{"formula": "gaseous SnCl3(OSiMe3)⁺", "case": "doublet, cation of: trichloro(trimethylsiloxo)tin", "xc": "ωB97X-D3(BJ)", "Hirshfeld charge on the Sn atom [e]": 0.68, "least positive Hirshfeld charge on one Cl atom [e]": -0.10, "most positive Hirshfeld charge on one Cl atom [e]": -0.07, "Hirshfeld charge on the trimethylsiloxo ligand [e]": 0.59, "Hirshfeld spin population on the Sn atom": 0.00, "Hirshfeld spin population on each Cl atom": 0.00}
{"formula": "gaseous SnHF2⁻", "case": "singlet, anion of: difluorohydridotin", "xc": "ωB97X-D3(BJ)", "Hirshfeld charge on the Sn atom [e]": 0.03, "Hirshfeld charge on the H atom [e]": -0.20, "Hirshfeld charge on each F atom [e]": -0.41}
{"formula": "gaseous SnMe2I2⁻", "case": "doublet, anion of: diiododimethyltin", "xc": "ωB97X-D3(BJ)", "Hirshfeld charge on the Sn atom [e]": 0.24, "Hirshfeld charge on each methyl ligand [e]": -0.20, "Hirshfeld charge on each I atom [e]": -0.42, "Hirshfeld spin population on the Sn atom": 0.49, "Hirshfeld spin population on each methyl ligand": 0.07, "Hirshfeld spin population on each I atom": 0.19}
{"formula": "gaseous SnMe3(NMe2)⁻", "case": "doublet, anion of: (dimethylamido)trimethyltin", "xc": "ωB97X-D3(BJ)", "remark": "the ion is at best metastable", "Hirshfeld charge on the Sn atom [e]": 0.26, "least positive Hirshfeld charge on one methyl ligand [e]": -0.31, "most positive Hirshfeld charge on one methyl ligand [e]": -0.26, "Hirshfeld charge on the dimethylamido ligand [e]": -0.44, "Hirshfeld spin population on the Sn atom": 0.49, "lowest Hirshfeld spin population on one methyl ligand": 0.01}
{"formula": "gaseous SnCl3(NC4H8)", "case": "name: trichloro(pyrrolidino)tin", "xc": "ωB97X-D3(BJ)", "Hirshfeld charge on the Sn atom [e]": 0.58, "least positive Hirshfeld charge on one Cl atom [e]": -0.18, "most positive Hirshfeld charge on one Cl atom [e]": -0.17, "Hirshfeld charge on the pyrrolidino ligand [e]": -0.07}
{"formula": "gaseous SnCl3(OAc)", "case": "name: (acetato)trichlorotin", "xc": "ωB97X-D3(BJ)", "Hirshfeld charge on the Sn atom [e]": 0.62, "least positive Hirshfeld charge on one Cl atom [e]": -0.18, "most positive Hirshfeld charge on one Cl atom [e]": -0.16, "Hirshfeld charge on the acetato ligand [e]": -0.13}
{"formula": "gaseous Sn(NMe2)", "case": "name: (dimethylamido)tin", "xc": "ωB97X-D3(BJ)", "Hirshfeld charge on the Sn atom [e]": 0.17, "Hirshfeld charge on the dimethylamido ligand [e]": -0.17, "Hirshfeld spin population on the Sn atom": 0.92, "Hirshfeld spin population on the dimethylamido ligand": 0.08}
{"formula": "gaseous SnH2Br2⁺", "case": "doublet, cation of: dibromodihydridotin", "xc": "ωB97X-D3(BJ)", "Hirshfeld charge on the Sn atom [e]": 0.66, "Hirshfeld charge on each H atom [e]": 0.01, "Hirshfeld charge on each Br atom [e]": 0.16, "Hirshfeld spin population on the Sn atom": 0.01, "Hirshfeld spin population on each H atom": 0.00, "Hirshfeld spin population on each Br atom": 0.50}
{"formula": "gaseous SnH2(CF3)", "case": "name: dihydrido(trifluoromethyl)tin", "xc": "ωB97X-D3(BJ)", "Hirshfeld charge on the Sn atom [e]": 0.34, "Hirshfeld charge on each H atom [e]": -0.07, "Hirshfeld charge on the trifluoromethyl ligand [e]": -0.20, "Hirshfeld spin population on the Sn atom": 0.79, "Hirshfeld spin population on each H atom": 0.06, "Hirshfeld spin population on the trifluoromethyl ligand": 0.09}
{"formula": "gaseous SnH3(OH)⁺", "case": "doublet, cation of: trihydrido(hydroxo)tin", "xc": "ωB97X-D3(BJ)", "Hirshfeld charge on the Sn atom [e]": 0.72, "Hirshfeld charge on each lone H on the central Sn [e]": -0.01, "Hirshfeld charge on the hydroxo ligand [e]": 0.30, "Hirshfeld spin population on the Sn atom": 0.02, "Hirshfeld spin population on each lone H on the central Sn": 0, "Hirshfeld spin population on the hydroxo ligand": 0.95}
{"formula": "gaseous SnF2⁻", "case": "doublet, anion of: tin difluoride", "xc": "ωB97X-D3(BJ)", "Hirshfeld charge on the Sn atom [e]": -0.17, "Hirshfeld charge on each F atom [e]": -0.42, "Hirshfeld spin population on the Sn atom": 0.92, "Hirshfeld spin population on each F atom": 0.04}
{"formula": "gaseous SnHCl⁻", "case": "doublet, anion of: chlorohydridotin", "xc": "ωB97X-D3(BJ)", "Hirshfeld charge on the Sn atom [e]": -0.35, "Hirshfeld charge on the H atom [e]": -0.20, "Hirshfeld charge on the Cl atom [e]": -0.45, "Hirshfeld spin population on the Sn atom": 0.92, "Hirshfeld spin population on the H atom": 0.03, "Hirshfeld spin population on the Cl atom": 0.05}